Calculated properties

When a Li dopant on an In site in bixbyite indium oxide (24d Wyckoff site, 6 O neighbors at an average of 2.19 Å, most favourable growth conditions, Δμ_Li = -2.62 eV and Δμ_In = -2.98 eV relative to the elemental phases) is calculated with r²SCAN with HSE06 band edges (remark: not checked against measurements), the defect formation energy at the valence band maximum (q = 0) is 3.29 eV, the defect formation energy at the valence band maximum (q = -2) is 6.63 eV and the energy of defect formation with the Fermi level at the gap centre is 3.29 eV.
We ran r²SCAN with HSE06 band edges on a S dopant on a F site in rhombohedral yttrium oxyfluoride (growth conditions chosen to minimise the dopant's formation energy, chemical potentials of -0.01 eV (S) and -3.85 eV (F) referenced to the elements) (remark: not checked against measurements) and found that its defect formation energy at the valence band maximum (q = +2) is -0.30 eV, its defect formation energy at the valence band maximum (q = +1) is 1.15 eV, its defect formation energy at the valence band maximum (q = 0) is 3.79 eV, its defect formation energy at the valence band maximum (q = -1) is 5.92 eV and its energy of defect formation with the Fermi level at the gap centre is 2.61 eV.
We ran r²SCAN with HSE06 band edges on an Ir dopant on a Zr site in ferroelectric orthorhombic zirconia (growth conditions chosen to minimise the dopant's formation energy, chemical potentials of -0.66 eV (Ir) and -8.99 eV (Zr) referenced to the elements) (remark: not checked against measurements) and found that its defect formation energy at the valence band maximum (q = +3) is -1.87 eV, its defect formation energy at the valence band maximum (q = +2) is -1.32 eV, its defect formation energy at the valence band maximum (q = +1) is -0.05 eV, its defect formation energy at the valence band maximum (q = 0) is 1.87 eV, its defect formation energy at the valence band maximum (q = -1) is 4.52 eV and its defect formation energy at the valence band maximum (q = -2) is 8.63 eV.
We ran r²SCAN with HSE06 band edges on Zn on Si's site in beta-Si3N4 (P63/m) (in the growth that favours it most, with chemical potentials relative to the elements of -0.19 eV for Zn and -1.6 eV for Si) (remark: an unsure finite-size correction; not checked against measurements) and found that its defect formation energy at the valence band maximum (q = -4) is 19.87 eV.
We ran r²SCAN+rVV10 with HSE06 band edges on Ce on W's site in 2H-WSe2 (P63/mmc) (with chemical potentials relative to the elements of 0 eV for Ce and 0 eV for W) (remark: the defect may not keep this charge in a larger cell; not checked against measurements) and found that its defect formation energy at the valence band maximum (q = +2) is 0.65 eV and its defect formation energy at the valence band maximum (q = +1) is 0.22 eV.
We ran r²SCAN with HSE06 band edges on a substitutional N dopant in silicon (Si) (growth conditions chosen to minimise the dopant's formation energy, chemical potentials of -2.23 eV (N) and 0 eV (Si) referenced to the elements) (remark: not checked against measurements) and found that its defect formation energy at the valence band maximum (q = 0) is 3.82 eV, its defect formation energy at the valence band maximum (q = -1) is 4.78 eV and its energy of defect formation with the Fermi level at the gap centre is 3.82 eV.
When a C interstitial defect in B-niobium pentoxide (optimal growth conditions for doping, C at 0 eV on a chemical-potential scale where the pure element is 0) is calculated with r²SCAN with HSE06 band edges + a polaron self-interaction correction (remark: a lower state may be missing; not checked against measurements), the defect formation energy at the valence band maximum (q = +3) is -6.38 eV.
We ran r²SCAN with HSE06 band edges on a Cu dopant on a Hf site in hafnium oxide (HfO2) (Pca21, #29) (growth conditions chosen to minimise the dopant's formation energy, chemical potentials of -0.47 eV (Cu) and -9.15 eV (Hf) referenced to the elements) (remark: not checked against measurements) and found that its defect formation energy at the valence band maximum (q = +4) is 0.64 eV, its defect formation energy at the valence band maximum (q = +3) is 1.11 eV, its defect formation energy at the valence band maximum (q = +2) is 1.87 eV, its defect formation energy at the valence band maximum (q = +1) is 2.44 eV, its defect formation energy at the valence band maximum (q = 0) is 3.58 eV and its defect formation energy at the valence band maximum (q = -1) is 4.49 eV.
We ran HSE06 on a K dopant on a C site in 4H-silicon carbide (Wyckoff site 2b, CN = 4 (Si), d_avg = 1.88 Å, elemental reservoirs) (remark: a lower state may be missing; not checked against measurements) and found that its defect formation energy at the valence band maximum (q = -1) is 15.15 eV.
When a Na interstitial defect in 3R-molybdenum disulfide (R3m, #160) (optimal growth conditions for doping, Na at -1.31 eV on a chemical-potential scale where the pure element is 0) is calculated with r²SCAN+rVV10 with HSE06 band edges + a hydrogenic model with r²SCAN's band mass (remark: a lower state may be missing; not checked against measurements), the defect formation energy at the valence band maximum (q = 0) is 1.45 eV.
We ran r²SCAN with HSE06 band edges on interstitial N in anatase TiO2 (I41/amd) (in the growth that favours it most, with chemical potentials relative to the elements of -1.03 eV for N) (remark: a lower state may be missing; an unsure finite-size correction; not checked against measurements) and found that its defect formation energy at the valence band maximum (q = +5) is -4.21 eV.
We ran r²SCAN with HSE06 band edges on a Nb dopant on a Ti site in tetragonal barium titanate (P4mm, #99) (growth conditions chosen to minimise the dopant's formation energy, chemical potentials of 0 eV (Nb) and -1.22 eV (Ti) referenced to the elements) (remark: the perfect host is probably unstable at 0 K; not checked against measurements) and found that its defect formation energy at the valence band maximum (q = +1) is -3.06 eV and its energy of defect formation with the Fermi level at the gap centre is -1.40 eV.
When a P interstitial defect in zinc oxide (ZnO) (atoms exchanged with reservoirs of the pure elements) is calculated with HSE06 (remark: a lower state may be missing; not checked against measurements), the defect formation energy at the valence band maximum (q = +1) is 1.74 eV.
When an As interstitial defect in indium gallium zinc oxide (ZnInGaO4) (R3m, #160) (optimal growth conditions for doping, As at 0 eV on a chemical-potential scale where the pure element is 0) is calculated with r²SCAN with HSE06 band edges + a hydrogenic model with r²SCAN's band mass (remark: a lower state may be missing; not checked against measurements), the defect formation energy at the valence band maximum (q = 0) is 4.95 eV.
When a C dopant on a F site in rhombohedral aluminum fluoride (atoms exchanged with reservoirs of the pure elements) is calculated with HSE06 (remark: not checked against measurements), the defect formation energy at the valence band maximum (q = -1) is 17.95 eV, the defect formation energy at the valence band maximum (q = -2) is 27.18 eV and the defect formation energy at the valence band maximum (q = -3) is 37.29 eV.
When a Mg interstitial defect in tetragonal lead titanate (P4mm, #99) (optimal growth conditions for doping, Mg at -3.49 eV on a chemical-potential scale where the pure element is 0) is calculated with r²SCAN with HSE06 band edges (remark: a lower state may be missing; not checked against measurements), the defect formation energy at the valence band maximum (q = +2) is -0.89 eV, the defect formation energy at the valence band maximum (q = +1) is 1.94 eV and the energy of defect formation with the Fermi level at the gap centre is 2.16 eV.
When interstitial Cr in ZnTe (F-43m) (in the growth that favours it most, with chemical potentials relative to the elements of 0 eV for Cr) is calculated with r²SCAN+rVV10 with HSE06 band edges (remark: a lower state may be missing; the guest may have taken a host atom's site; not checked against measurements), the defect formation energy at the valence band maximum (q = 0) is 2.31 eV.
We ran r²SCAN with HSE06 band edges on interstitial As in alpha-quartz SiO2 (P3221) (in the growth that favours it most, with chemical potentials relative to the elements of 0 eV for As) (remark: a lower state may be missing; an unsure finite-size correction; not checked against measurements) and found that its defect formation energy at the valence band maximum (q = +3) is -2.27 eV, its defect formation energy at the valence band maximum (q = +2) is -1.00 eV and its defect formation energy at the valence band maximum (q = -3) is 24.84 eV.
When interstitial Ta in GaAl7N8 (Cm) (an ordered alloy, with the pure elements as reservoirs) is calculated with HSE06 (remark: a lower state may be missing; an unsure finite-size correction; a hybrid suits this metal reservoir poorly; not checked against measurements), the defect formation energy at the valence band maximum (q = +5) is -1.59 eV.
When Mn on Cd's site in Mg3CdTe4 (P-43m) (an ordered alloy, in the growth that favours it most, with chemical potentials relative to the elements of -0.23 eV for Mn and 0 eV for Cd) is calculated with r²SCAN+rVV10 with HSE06 band edges (remark: the defect may not keep this charge in a larger cell; not checked against measurements), the defect formation energy at the valence band maximum (q = +2) is 0.74 eV and the defect formation energy at the valence band maximum (q = -1) is 3.54 eV.
When interstitial Si in beta-Ga2O3 (C2/m) (in the growth that favours it most, with chemical potentials relative to the elements of -2.33 eV for Si) is calculated with r²SCAN with HSE06 band edges + a hydrogenic model with r²SCAN's band mass (remark: a lower state may be missing; not checked against measurements), the defect formation energy at the valence band maximum (q = +1) is 2.73 eV and the defect formation energy at the valence band maximum (q = 0) is 6.89 eV.
When a Si dopant on a S site in wurtzite cadmium sulfide (growth conditions chosen to minimise the dopant's formation energy, chemical potentials of 0 eV (Si) and -1.57 eV (S) referenced to the elements) is calculated with r²SCAN+rVV10 with HSE06 band edges (remark: an unsure finite-size correction; not checked against measurements), the defect formation energy at the valence band maximum (q = +4) is -0.34 eV.
We ran r²SCAN with HSE06 band edges + a polaron self-interaction correction on Sr on Al's site in zinc-blende AlAs (F-43m) (in the growth that favours it most, with chemical potentials relative to the elements of -2.57 eV for Sr and -1.15 eV for Al) (remark: not converged with the cell's size; not checked against measurements) and found that its defect formation energy at the valence band maximum (q = 0) is 2.89 eV.
We ran r²SCAN with HSE06 band edges on a Ta dopant on an Y site in Al3N4Y (Cm, #8) (ordered alloy, at the chemical-potential limit that minimizes the defect formation energy, μ_Ta = -1.09 eV and μ_Y = -2.31 eV referenced to the elements) (remark: the host itself is unstable; the chemical potentials are unsure; not checked against measurements) and found that its defect formation energy at the valence band maximum (q = +2) is -5.60 eV, its defect formation energy at the valence band maximum (q = 0) is 0.58 eV, its defect formation energy at the valence band maximum (q = -1) is 4.84 eV and its defect formation energy at the valence band maximum (q = -2) is 8.93 eV.